Calculated properties

r2SCAN+U run on PdNiBi2O6 in P21/c finished: splitting between the top valence band and the next same-spin band = 0.00 eV
r²SCAN run on In4AuRh5 in P4/mmm finished: small-sphere absorption in water over the 400–700 nm range = 19 μm²/μm³, small-sphere absorption in water over the 700–1350 nm range = 5.6 μm²/μm³
r²SCAN run on NiAs-type IrSb finished: 5d-projected electron count per Ir site in the occupied bands = 8.2, centroid of the occupied Ir 5d PDOS (E_F = 0) = -3.11 eV, 5s-projected electron count per Sb site in the occupied bands = 1.6, centroid of the occupied Sb 5s PDOS (E_F = 0) = -10.46 eV, 5p-projected electron count per Sb site in the occupied bands = 3.2, centroid of the occupied Sb 5p PDOS (E_F = 0) = -4.61 eV
r²SCAN run on Ir2Sc2La in I4/mmm finished: NN Ir–Ir separation = 2.64 angstrom, nearest-neighbour bond length d(Sc–Ir) = 2.71 angstrom, nearest-neighbour bond length d(La–Ir) = 3.32 angstrom